Computed values

* AgGaMg<sub>2</sub>Se<sub>4</sub> (space group No. 121): optB88-vdW (remark: doubtful: it includes the strain energy of another functional's geometry) formation energy per atom -0.89 eV atom⁻¹